{"compound": "fluorinated rutile TiO2(110), with 5.2 terminal F and 5.2 bridging F per nm²", "system": "band of the Ti-F stretch of F bonded to Ti (one mode per cell), 1.1 nm² cell", "method": "rev-vdW-DF2", "remark": "not checked against measurements; one of several forms of this termination", "infrared intensity (per cell, field normal to the surface) [km/mol]": 330}
{"compound": "LaCu2Si2", "space_group": "I4/mmm", "method": "r2SCAN + Boltzmann transport", "remark": "this method missed its lab check", "phonon-limited resistivity at 673 K (along a) [μΩ cm]": 31.2, "phonon-limited resistivity at 673 K (along c) [μΩ cm]": 29.4, "phonon-limited resistivity at 673 K (averaged over directions) [μΩ cm]": 30.6}
{"compound": "amorphous In-Ga-Zn oxide (In:Ga:Zn = 3:1:1)", "system": "O atom (bonded to 3 In and 1 Zn; 2.97 Å from the defect) at an O vacancy holding one H (charge +1; as H on metal; the missing O was bonded to 2 In, 1 Ga and 1 Zn; nearest metals Ga at 1.8 Å, Zn at 2.3 Å, In at 2.6 Å, In at 2.9 Å and In at 3.1 Å)", "method": "HSE06 on r2SCAN geometries", "remark": "such values missed their lab check; a learned potential made the glass; the sign means little, as η is near 1", "quadrupole coupling C_Q of ¹⁷O [MHz]": 1.52}
{"compound": "silicon-rich hydrogenated amorphous silicon nitride (SiN:H) with 13% H (modelled as Si52N56H16)", "system": "reaction Si-N + HCl → Si-Cl + H-N of one molecule with one Si-N bond, at one 1.76 Å bond picked for a low product, with the attacked Si bonded to 1 H, 2 N and 1 Si, and the leaving N to 3 Si at angles of 119° and 125° to the bond", "method": "PBE0-D3(BJ) on r2SCAN+rVV10 geometries", "remark": "barely checked against measurements; the glass is a bond-switching model; probably about 0.2 eV too low, to judge by coupled cluster on molecules; the highest of 2 saddles; leaves out any barrier to the bond's final parting; a higher saddle may lie on the way", "transition-state energy (relative to the free gas and the empty glass) [eV]": 0.44, "activation barrier (from the molecule's lowest state beside the bond) [eV]": 0.87}
{"compound": "a shorted capacitor of polar (Pca21) ZrO2 (001) between Mo(110) electrodes", "system": "10 cation planes thick, bcc Mo strained to fit the film, abrupt single-domain model, polarization counted from cubic fluorite", "method": "PBEsol with a finer k-mesh on r2SCAN+rVV10 geometries", "remark": "the same calculation in HSE06 missed its lab check", "electron barrier (interface that the polarization points away from) [eV]": 1.20, "electron barrier (interface that the polarization points toward) [eV]": 1.19, "hole barrier (interface that the polarization points away from) [eV]": 2.64, "hole barrier (interface that the polarization points toward) [eV]": 2.65}
{"compound": "rutile TiO2 codoped with 2 In_Ti and 1 W_Ti per 16 f.u.", "system": "lowest arrangement found, stress-free, space group P1, the ideal rutile cell's axes a ≤ b, single domain at 0 K and fixed strain", "method": "r2SCAN+rVV10 with PBEsol's Born charges and ε∞", "remark": "this method missed its lab check; the rutile cell can't hold a distortion that may lower it; undoped rutile TiO2 comes out much too soft", "permittivity between fields of ±1 MV/cm (along c)": 195, "polarization induced by 1 MV/cm (along c, in the stiffer sense) [μC/cm²]": 15.66, "energy density stored at 1 MV/cm (along c, in the stiffer sense) [J/cm³]": 7.39, "polarization induced by 1 MV/cm (along c, in the softer sense) [μC/cm²]": 18.77, "energy density stored at 1 MV/cm (along c, in the softer sense) [J/cm³]": 9.42}
{"compound": "β-Ga2O3", "space_group": "C2/m", "system": "Fe–Cl defect pair (Fe_Ga–Cl_O), charge +1, spin 5/2, on the O site with 3 Ga at a mean 1.91 Å and the Ga site with 6 O at a mean 2.00 Å, about C1 symmetry, nucleus: Fe with 5 O at 1.93 to 2.13 Å and 1 Cl at 2.40 Å, part of the defect and with the most spin", "method": "PBEsol on HSE06 geometries", "remark": "transition-metal guests' couplings missed their lab check; the orbital term is left out, and may be large", "isotropic ⁵⁷Fe hyperfine coupling a [MHz]": -15.9, "axial ⁵⁷Fe hyperfine coupling b (A∥ = a + 2b) [MHz]": -0.15}
{"compound": "reaction Ni2(C8H20O4Sb)4(cr) = Ni2(C8H20O4Sb)4(g)", "system": "molecular crystal, space group P-1, 1 formula unit per primitive cell", "method": "rev-vdW-DF2", "remark": "this method missed its lab check on differences between like compounds; this functional's sublimation energies depend on the pseudopotentials", "static sublimation energy (no vibrations) [kJ/mol]": 262.7, "sublimation enthalpy at 298 K (estimated as the static energy minus 2RT) [kJ/mol]": 257.8, "energy to separate the crystal into unrelaxed molecules [kJ/mol]": 270.7, "energy change of a free molecule on relaxing from its shape in the crystal [kJ/mol]": -8.0}
{"compound": "ordered Hf0.5Zr0.5O2", "space_group": "Pc", "system": "H–Y defect pair (H_i–Y_Hf), polar orthorhombic phase, Hf and Zr in alternate (001) planes, charge -1, spin 1/2, about C1 symmetry, nucleus: Y with 7 O at 2.16 to 2.38 Å and 1 H at 2.41 Å, part of the defect, 3.39 Å from the atom with the most spin", "method": "HSE06 hybrid DFT", "remark": "this charge is never the stable one", "net spin on the atom (in its Voronoi cell) [electrons]": 0.021, "net p spin on the atom (in its PAW sphere) [electrons]": 0.003, "net d spin on the atom (in its PAW sphere) [electrons]": 0.024, "net f spin on the atom (in its PAW sphere) [electrons]": 0.003}
{"compound": "GaN (P63mc) with In on 6.25% of the Ga sites (2.7×10²¹ cm⁻³)", "system": "periodic array of neutral dopants, at the undoped r2SCAN lattice, no spin-orbit coupling", "method": "r2SCAN meta-GGA", "remark": "not checked against measurements", "shift on doping of the lowest level into which the valence band edge splits [eV]": -0.412, "spectral weight of the lowest level into which the valence band edge splits [%]": 7, "shift on doping of the second-lowest level into which the valence band edge splits [eV]": 0.071, "spectral weight of the second-lowest level into which the valence band edge splits [%]": 90}
{"compound": "α-cristobalite SiO2(101) with 4.9 single silanols per nm² after addition of 3.7 HF per nm²", "system": "recoil ejection of HF from the surface, kick along the outward normal to the group HF as a whole, which has no covalent bonds to the surface and whose F lies 0.45 Å below the highest atom, 1.63 nm² cell at 0 K", "method": "HSE06 on r2SCAN geometries", "remark": "not checked against measurements", "frozen-atom removal energy (to take neutral HF far away with every atom frozen) [eV]": 1.23}
{"compound": "MoO2(acac)2 adsorbed on Mo(321) precovered with 7.8 O per nm²", "system": "1.67 nm² cell, acac: acetylacetonate", "method": "rev-vdW-DF2", "remark": "this method missed its lab check on clean surfaces; an adsorbed state may be short-lived; it binds differently on the clean surface", "change in adsorption energy from the clean surface (positive if weaker) [eV]": 3.62}